Computed values

Pd3Au3Ga2 (P-62m), (10-10) surface, 12.2 Å film / r²SCAN / surface energy 1.21 J/m²